Simulation summary

r2SCAN gives Hf at the fcc Cu Σ5 (310)[001] symmetric tilt GB (on a Cu site at a distance of 2.7 Å from the grain boundary plane, 1 solute atom per 0.81 nm² of boundary) (remark: this method missed its lab check) a segregation energy relative to a substitutional site in bulk Cu (negative = favorable segregation) of -0.24 eV.

r2SCAN predicts that manganese segregated at the Cu(001)∥TiN(001) coincidence interface (A = 0.83 nm² per solute, coincidence lattice of 13:9 surface meshes, azimuthal rotation 33.7°, TiN strained by 1.5% and 1.5%) (remark: not checked against measurements; an idealized interface, with no sites tried inside the TiN) has an impurity segregation energy from substitutional solution in bulk copper, energetically most favourable site (negative if bound) of -0.49 eV.